compound; space group; case; lab value; functional; remark; electron affinity (EA) [eV]
α-PbO2; #60; (100) face, 5.1 Å thick layer; -; DFT (PBEsol); -; 6.91
wurtzite MgSe; -; (10-10) face, 14.6 Å thick layer; -; PBE+D3(BJ); -; 3.57
MoSSe; Pm; sheet, 1 layer; -; HSE06@PBE; doubtful; 3.96
ordered Sn0.5Ge0.5O2; #14; (001) face, 9.8 Å thick layer; -; DFT (PBEsol); -; 6.69
beta-SnF2; #19; (001) face, 8.2 Å thick layer; -; DFT (PBE); -; 1.83
ordered InSe0.5S0.5; #160; 2D sheet, 2-layer stack; -; DFT-LDA; doubtful; 4.66
Sc2Ge2S5; #164; 2D sheet, 2-layer stack; -; DFT (PBE); -; 5.05
CuPt-ordered In0.5Al0.5P; #160; (11-20) face, 6.0 Å thick layer; -; DFT (PBE); -; 4.84
BiSbSe3; #160; 2D sheet, 1L nanosheet; -; PBE+D3(BJ); doubtful; 4.88
Hf2SSe2Te; #6; 2D sheet, 1L nanosheet; -; rev-vdW-DF2; -; 5.03
cuprite Cu2O; -; (111) face, 4.9 Å thick layer; Cu2O (cuprite, Pn-3m): electron affinity = 3.1 eV (300 K, approximate); DFT (PBEsol); -; 4.50
GeP; C2/m; sheet, 1 layer; -; PBE+D3(BJ); -; 3.96
ordered CdS0.5Te0.5; #160; (11-20) face, 4.4 Å thick layer; -; rSCAN; -; 3.65
intermetallic GaBi; -; (110)-oriented film, t ≈ 9 Å, outermost Bi atoms replaced with As; -; DFT (PBE); -; 4.27
Sc2Te3; R-3m; sheet, 2 layers; -; vdW-DF-cx; -; 4.85
Sb2SeTe2; R3m; sheet, 3 layers; -; PBEsol+D3(BJ); doubtful; 4.02
tetragonal HfO2; -; (100) face, 5.4 Å thick layer; HfO2 (phase not stated): electron affinity = 2.7 eV; DFT (PBEsol); -; 2.28
cadmium antimonide (CdSb); #61; (001) face, 13.1 Å thick layer; -; DFT (PBE); -; 3.99
tetragonal GeO2; -; (100) face, 11.2 Å thick layer; -; HSE06 hybrid DFT; -; 6.20
Sc2GeHfO7; Cm; (010) surface, 13.2 Å film; -; HSEsol; -; 2.26
clausthalite (PbSe); -; (110) face, 4.4 Å thick layer; PbSe (Fm-3m): electron affinity = 4.2 eV; DFT-LDA; -; 3.60
wurtzite ZnS; -; (10-10) face, 13.1 Å thick layer; ZnS (phase not stated): electron affinity = 3.9 eV (300 K); r2SCAN meta-GGA; -; 3.42
ordered Ga0.8Al0.2Bi; #44; (100) face, 4.5 Å thick layer; -; DFT (PBEsol); -; 3.78
SnGeBi4Te8; #12; 2D sheet, 2-layer stack; -; HSE06@PBE; -; 4.12